DFT results

- zinc-blende ZnSe, complex formed by an interstitial H atom and a Li substitutional on Zn (H_{i}–Li_{Zn}), charge 0: r²SCAN (remark: such values missed their lab check, which had only other elements) initial-state Se 3d core-level shift (CLS) in binding energy vs. pristine bulk, mean over 3 atoms 2.5 Å from the defect centre -0.45 eV, Se 3d binding energy shift relative to defect-free bulk in the initial-state approximation (single atom 2.7 Å from the defect centre) 0.85 eV, initial-state Zn 2p core-level shift (CLS) in binding energy vs. pristine bulk, mean over 2 atoms 4.0 Å from the defect centre -0.08 eV, zinc 2p initial-state chemical shift in binding energy, referenced to the perfect lattice and averaged over the 3 atoms in the lower-valued of 2 distinct sets lying 4.1 Å from the centre of the defect -0.06 eV, average initial-state Zn 2p core-level shift (CLS, binding-energy scale) from pristine bulk for 3 atoms in the shell 4.1 Å from the defect center, higher in value of the shell's 2 environments 0.18 eV, initial-state Se 3d core-level shift (CLS) in binding energy vs. pristine bulk, mean over 3 atoms 4.7 Å from the defect centre -0.04 eV